Calculated properties

Task: estimate the r2SCAN+rVV10 result for CsNaTlCl6 (space group Cm, #8).
Answer: DOS at the Fermi level (SOC included) 0.06 per eV per atom

Task: estimate the r²SCAN result for TiAuB (space group Cmcm).
Answer: DOS at the Fermi level (SOC included) 0.36 per eV per atom

Q: What does r²SCAN give for CaPt2Zn3 (space group P6/mmm, #191)?
A: The DOS at the Fermi level (SOC included) is 0.34 per eV per atom and the E_coh (SOC) is 3.48 eV per atom.

Task: estimate the r2SCAN+rVV10 result for Ba2Au3ZnBi4 (space group P-4m2, #115).
Answer: DOS at the Fermi level (SOC included) 0.27 per eV per atom

Task: estimate the r²SCAN result for Zr2Ir2Sn (space group P4/mbm).
Answer: DOS at the Fermi level (SOC included) 0.22 per eV per atom

Q: What does r²SCAN give for TaNiB (space group P21/m, #11)?
A: The DOS at the Fermi level (SOC included) is 0.30 per eV per atom and the E_coh (SOC) is 6.74 eV per atom.

Task: estimate the r²SCAN result for Pt3Au5 (space group P2/m).
Answer: DOS at the Fermi level (SOC included) 0.42 per eV per atom

Task: estimate the r²SCAN result for W2Co9Ni (space group P4/mmm, #123).
Answer: DOS at the Fermi level (SOC included) 0.73 per eV per atom and E_coh (SOC) 4.98 eV per atom

Q: What does r²SCAN give for NiIr4 (space group I4/m, #87)?
A: The DOS at the Fermi level (SOC included) is 1.09 per eV per atom and the E_coh (SOC) is 6.02 eV per atom.

Q: What does r²SCAN give for Y2NbPt4Ge3 (space group P-4m2)?
A: The DOS at the Fermi level (SOC included) is 0.55 per eV per atom.

Task: estimate the r²SCAN result for WMnIr6 (space group P-6m2, #187).
Answer: DOS at the Fermi level (SOC included) 0.53 per eV per atom and E_coh (SOC) 6.45 eV per atom

Q: What does r²SCAN give for Ir2In2B (space group Immm)?
A: The DOS at the Fermi level (SOC included) is 0.30 per eV per atom.

Q: What does r2SCAN+rVV10 give for SnBi3 (space group Pmmn, #59)?
A: The DOS at the Fermi level (SOC included) is 0.57 per eV per atom.

Task: estimate the r2SCAN+rVV10 result for Ba2Bi3Sb2 (space group C2/m, #12).
Answer: DOS at the Fermi level (SOC included) 0.42 per eV per atom

Task: estimate the r²SCAN result for WMo2Al (space group Ama2, #40).
Answer: DOS at the Fermi level (SOC included) 0.44 per eV per atom

Task: estimate the r²SCAN result for Pd6Pt2Cu (space group C2/m).
Answer: DOS at the Fermi level (SOC included) 1.21 per eV per atom

Task: estimate the r²SCAN result for TaNb6In (space group Pm-3, #200).
Answer: DOS at the Fermi level (SOC included) 0.73 per eV per atom

Q: What does r²SCAN give for Ac3AgHg2 (space group Cmmm, #65)?
A: The DOS at the Fermi level (SOC included) is 0.70 per eV per atom.

Q: What does r²SCAN give for Sr2PuRuO6 (space group P21/c)?
A: The DOS at the Fermi level (SOC included) is 0.15 per eV per atom.

Task: estimate the r²SCAN result for κ-Hf9Mo4Si.
Answer: DOS at the Fermi level (SOC included) 0.60 per eV per atom

Task: estimate the r²SCAN result for Ta4Mo (space group I4/m, #87).
Answer: DOS at the Fermi level (SOC included) 1.04 per eV per atom

Q: What does r2SCAN+rVV10 give for BaAlBi2 (space group Cmcm, #63)?
A: The DOS at the Fermi level (SOC included) is 0.39 per eV per atom.

Q: What does r²SCAN give for UAuSn (space group P63/mmc, #194)?
A: The DOS at the Fermi level (SOC included) is 0.44 per eV per atom.

Task: estimate the r²SCAN result for Ce3ThPu2N6 (space group C2/m, #12).
Answer: DOS at the Fermi level (SOC included) 0.69 per eV per atom

Q: What does r2SCAN+rVV10 give for La5CuBi3 (space group P63/mcm, #193)?
A: The DOS at the Fermi level (SOC included) is 0.80 per eV per atom.

Q: What does r2SCAN+rVV10 give for K2Cd2PuTe4 (space group C2/m, #12)?
A: The DOS at the Fermi level (SOC included) is 0.23 per eV per atom.

Q: What does r²SCAN give for MgCu2Au8 (space group C2/m)?
A: The DOS at the Fermi level (SOC included) is 0.29 per eV per atom.

Q: What does r²SCAN give for PdPt5 (space group P4/mmm, #123)?
A: The DOS at the Fermi level (SOC included) is 1.68 per eV per atom.

Task: estimate the r²SCAN result for Ba2Pt4Ga3Sn (space group P-4m2, #115).
Answer: DOS at the Fermi level (SOC included) 0.53 per eV per atom

Q: What does r²SCAN give for Y2NiIr4Ga3 (space group P-4m2, #115)?
A: The DOS at the Fermi level (SOC included) is 0.53 per eV per atom.

Task: estimate the r2SCAN+rVV10 result for Y4AuBiSe2 (space group P2/m, #10).
Answer: DOS at the Fermi level (SOC included) 0.54 per eV per atom

Q: What does r²SCAN give for La3IrAg (space group Pnma, #62)?
A: The DOS at the Fermi level (SOC included) is 0.83 per eV per atom.